Computed values

Calculations on NiPt4Au [P4/mmm] with r²SCAN yield a magnitude of e²qQ/h at the Au site of 19.0 MHz and a highest zero-field quadrupole resonance frequency of the Au nuclei of 9.49 MHz.